First-principles data

r2SCAN with HSE06 band edges gives a Sn atom occupying an In lattice site (Sn_In) in 3R-copper indium oxide (in the growth that favours it most) a formation energy with Fermi level at valence band top (charge +1) of -0.45 eV and a formation energy with Fermi level at valence band top (charge 0) of 1.14 eV.

r2SCAN with HSE06 band edges predicts that Ag on Bi's site in AgBiS2 (R-3m) (in the growth that favours it most) (remark: further charges may be stable) has a formation energy with Fermi level at valence band top (charge 0) of 1.24 eV, a formation energy with Fermi level at valence band top (charge -1) of 1.24 eV and a formation energy with Fermi level at valence band top (charge -2) of 1.24 eV.